amorphous InGaZnO4 of low density (4.75 g/cm³), O atom (bonded to 1 In and 3 Zn; 2.75 Å from the defect) at an O vacancy holding two H (charge 0; as two H on metals; the missing O was bonded to 1 Ga and 2 Zn; nearest metals Ga at 1.8 Å, Zn at 2.0 Å, Zn at 2.8 Å, In at 2.9 Å and Ga at 3.7 Å) by LAK on r2SCAN geometries (remark: such values missed their lab check; a learned potential made the glass) → C_Q (e²qQ/h) of ¹⁷O -1.87 MHz
decomposition of surface-bound CH2CHC to surface-bound CHCHC and hydrogen adatom on Ir(111) by optB88-vdW//rev-vdW-DF2 (remark: not checked against measurements) → ΔE_rxn (species adsorbed separately) 0.18 eV
gaseous MoCl3(NEtMe), name: trichloro(ethylmethylamido)molybdenum by ωB97M-V//ωB97X-D3(BJ) → Mo 4d character of the orbital vacated on vertical ionization 60 %, Cl 3p character of the orbital vacated on vertical ionization 30 %, N 2p character of the orbital vacated on vertical ionization 6 %, r.m.s. radius of the orbital that loses an electron on vertical ionisation 1.7 Å
protonation of adsorbed acac by NH3* to form Hacac* and NH2* on Mo(321), Hacac: acetylacetone (enol), acac: acetylacetonate by rev-vdW-DF2 (remark: not checked against measurements) → ΔE_rxn (species adsorbed separately) -0.03 eV
the gas-phase protolysis Mo(CH2CHCH2)Cp(CO)2 + HCl → Mo(CH2CHCH2)Cl(CO)2 + CpH by transition-state theory with Eckart tunneling on PBE0-D3(BJ)//ωB97X-D3(BJ) (remark: the same calculation in ωB97M-V missed its lab check on rates) → base-10 logarithm of the limiting high-pressure rate constant k∞ in cm³ molecule⁻¹ s⁻¹ at 100 °C -30.1, base-10 logarithm of the limiting high-pressure rate constant k∞ in cm³ molecule⁻¹ s⁻¹ at 200 °C -26.5, base-10 logarithm of the limiting high-pressure rate constant k∞ in cm³ molecule⁻¹ s⁻¹ at 300 °C -24.2, base-10 logarithm of the limiting high-pressure rate constant k∞ in cm³ molecule⁻¹ s⁻¹ at 400 °C -22.5
single O atom on a freestanding h-BN monolayer with one B vacancy, where the atom lands by r2SCAN+rVV10 → maximum guest harmonic frequency in the rigid-sheet approximation 719 1/cm, 2nd highest guest harmonic frequency in the rigid-sheet approximation 676 1/cm, 3rd highest harmonic wavenumber of the guest with the sheet frozen 290 1/cm
corundum (alumina), silicon at the aluminum position, q = +1, without phonon-carrier scattering, orientational average by PBEsol (partly with r2SCAN force constants) + T-matrix and Boltzmann transport (remark: the same calculation in r2SCAN missed its lab check on dopants that give free carriers; the defect's scattering is probably a little low) → defect concentration for a 10% reduction in lattice thermal conductivity at 300 K 3.6e+20 cm^-3
gaseous BMe2Br⁺, doublet, cation of: bromodimethylborane by ωB97X-D3(BJ) → Hirshfeld spin pop. per CH3 ligand (max) 0.29, Br Hirshfeld spin population 0.61
α-cristobalite SiO2(101) with 4.9 single silanols per nm², reaction O-TaCl4* + H → O-TaCl3* + HCl (ligand's removal by a hydrogen atom; following O-H* + TaCl5 → O-TaCl4* + HCl; the grafted Ta is bonded to one O and one OH of the surface), 1.63 nm² cell by HSE06-D3(BJ)//r2SCAN+rVV10 (remark: not checked against measurements) → E_act (adsorbed reactants → TS) 0.15 eV, ΔETS (vs. separated reactants) 0.12 eV, Ea,rev (from adsorbed products) 1.09 eV, overall energy barrier including desorption (largest rise from any state to a subsequent one) 0.15 eV
*Ti(NH2)Cl → *Ti(NH2) + *Cl on the N/Ti-terminated TiN(100) facet by optB88-vdW//rev-vdW-DF2 (remark: this method puts whole depositions too far uphill) → ΔE_rxn (species adsorbed separately) 1.58 eV
CH2CC on Si-terminated MnP-type RhSi(011), axes b < a < c by optB88-vdW//rev-vdW-DF2 (remark: the same calculation in rev-vdW-DF2 missed its lab check) → formation energy with CH4(g) and H2(g) as reference states 4.73 eV
CaZnSn [P63/mmc], DFT-r2SCAN optimised crystal structure by HSE06 (remark: its Fermi surface is small, so slight doping could change this greatly) → ρ₀λ product along a (constant mean free path approximation) 128 ×10⁻¹⁶ Ω m², c-axis ρ₀λ figure of merit in the constant-mean-free-path approximation 498 ×10⁻¹⁶ Ω m², ratio λ/⟨σ⟩ of mean free path to direction-averaged conductivity (constant λ) 170 ×10⁻¹⁶ Ω m²
TaSi2 film grown by thermal ALD from successive TaBr5, SiCl4 and H2 exposures, in that order, on Si-terminated TaSi2(10-12), doses: 10 Pa for 2 s then 100 Pa for 10 s then 100 Pa for 10 s, with 5 s purges by a mean-field microkinetic model on rev-vdW-DF2 (worse than guessing on published processes) (remark: this model missed its lab check; some by-products' volatility is assumed; no growth of TaSi2; that may be false, as this functional puts deposition too far uphill; not yet steady) → net Si atom uptake per ALD cycle at 100 °C 0.00 atoms/nm², net Ta atom uptake per ALD cycle at 100 °C 0.00 atoms/nm², net Si atom uptake per ALD cycle at 200 °C -0.032 atoms/nm², net Ta atom uptake per ALD cycle at 200 °C 0.00 atoms/nm²
the gas-phase dissociation GeH2(GeH3) → GeH2 + GeH3 by r2SCAN-D4//ωB97X-D3(BJ) (remark: not checked against measurements) → bond cleavage energy at 0 K 2.07 eV
gaseous AlH(NiPr2)⁻, singlet, anion of: (diisopropylamido)hydridoaluminium by ωB97X-D3(BJ) → Hirshfeld charge q(Al) -0.24 e, Hirshfeld charge on the terminal H atom bonded to the central Al -0.25 e, Hirshfeld charge on the diisopropylamido ligand -0.52 e
gas-phase reaction Si(OiPr)4 + H2O → Si(OH)(OiPr)3 + iPrOH by PBE0-D3(BJ) (remark: not checked against measurements; the barrier from the reactants' complex may be much higher) → single-step enthalpy barrier at 298 K from separated reactants 83.5 kJ mol⁻¹, entropy change from separated reactants to the transition state of one step (298 K, 1 bar) -173 J/(mol K)
IrSi [Pnma], free-standing 0.55 nm thick (100) film, 6 atomic layers, both faces Si-terminated and cut 1.00 Å above the next Ir layer, 300 K, current along [001] by PBEsol on rescaled r2SCAN geometries (remark: not checked against measurements) → Sharvin conductance per unit width with EF shifted by -0.2 eV 6.26 G₀/nm, Sharvin conductance per unit width with EF shifted by -0.1 eV 4.06 G₀/nm, Sharvin conductance per unit width with EF shifted by +0.1 eV 3.87 G₀/nm, Sharvin conductance per unit width with EF shifted by +0.2 eV 6.39 G₀/nm
gaseous GeF4(py)⁺, doublet, in loosely held pieces, cation of: tetrafluoro(pyridine)germanium by ωB97X-D3(BJ) → Hirshfeld charge q(Ge) 0.79 e, lowest F Hirshfeld atomic charge -0.20 e, highest Hirshfeld charge on any F atom -0.17 e, Ge Hirshfeld spin population 0.00, lowest spin population on an individual fluorine atom from Hirshfeld analysis 0.00, highest F Hirshfeld spin population 0.01
otherwise uncovered (11-20) surface of GaN, reaction NH3(g) + C2H5* → NH2* + C2H6(g) (exchange with a surface group; the molecule's H atom bonds to the surface group's C atom, and the rest of the molecule stays on the surface) at a surface Ga atom, H* on an N next to the site, 1.14 nm² cell by transition-state theory on HSE06-D3(BJ)//r2SCAN+rVV10 (remark: not checked against measurements) → log10 of the reaction rate per free site in s⁻¹ from the gas at 1 Torr and 700 °C -0.1, log10 of the reaction rate per free site in s⁻¹ from the gas at 1 Torr and 900 °C 0.4, log10 of the reaction rate per free site in s⁻¹ from the gas at 1 Torr and 1100 °C 0.7, log10 of the rate constant in s⁻¹ from the adsorbed state at 700 °C 3.5, log10 of the rate constant in s⁻¹ from the adsorbed state at 900 °C 5.1, log10 of the rate constant in s⁻¹ from the adsorbed state at 1100 °C 6.2
In-Zn-O in the amorphous phase (In:Zn at. ratio 1:2), O atom (bonded to 3 In; to 3 In and 1 Zn without the defect; 2.38 Å from the defect) at interstitial H (charge -1; as a hydroxyl; nearest metals Zn at 2.5 Å, Zn at 2.5 Å, Zn at 2.6 Å, Zn at 2.6 Å and In at 2.7 Å) by LAK on r2SCAN geometries (remark: such values missed their lab check; a learned potential made the glass; it may ionize in a larger cell; metals trap two of the electrons, and in HSE06 such forms are almost never as stable as charge +1) → C_Q (e²qQ/h) of ¹⁷O 2.93 MHz
gas-phase dissociative ionization e⁻ + Fe(chd)(CO)2 → Fe(CO)2 + chd⁺ + 2 e⁻, chd: 1,3-cyclohexadiene by ωB97M-V//ωB97X-D3(BJ) (remark: not checked against measurements; a ground state's spin is unsure) → 0 K thermochemical threshold energy 9.66 eV
bare W(110) versus 4H-SiC(0001), with one H on each top Si atom, initial uptake of tetrakis(dimethylamido)hafnium with no inhibitor, precursor gas at 10 Pa by transition-state theory on rev-vdW-DF2//r2SCAN+rVV10 (no better than guessing on published processes) (remark: this method missed its lab check on sticking probabilities; first steps on ideal surfaces, not a film's selectivity; this approach missed its lab check on selectivity; uptake on H-terminated SiC is rough; uptake on W(110) may be too high) → log10 of the uptake rate on W(110) over that on H-terminated SiC (150 °C) 15.1, log10 of the uptake rate on W(110) over that on H-terminated SiC (250 °C) 14.0, log10 of the uptake rate on W(110) over that on H-terminated SiC (350 °C) 13.2
wz-AlN:Mg,Sn with 25% Mg and 25% Sn as percentages of all cation sites, no applied stress, one SQS realization with cell contents Al24Mg12Sn12N48 by r2SCAN+rVV10 → volume/cation 24.01 Å³, axial ratio c/a 1.597, average internal parameter u 0.3822
gaseous SiHF2, name: difluorosilyl radical by CCSD(T)//ωB97X-D3(BJ) → AIE 8.35 eV, AEA 1.71 eV